First-principles data

We ran r²SCAN ΔSCF on r²SCAN+rVV10 geometries on a surface O atom (bonded to H and 3 La; donating an H bond to O; 0.8 Å below the adsorbate-free surface's top heavy atom) beside reacted HCOOH (split into CHO2 (on La) and H (on O)) on hydroxylated hexagonal La2O3(0001), with 10.0 OH per nm² (coverage 0.83 per nm²) (remark: its lab check passed, but had no case like this; one of several forms of this termination; the surface is metastable, as it has a lower form; the substrate's O line converged slowly; other products may be lower; a little less sure, as it converged slowly) and found that its oxygen 1s core-electron binding energy shift (ΔCEBE) from the same level in the substrate is 1.75 eV and its O 1s XPS shift due to final-state effects, measured from the substrate's own peak is 1.09 eV.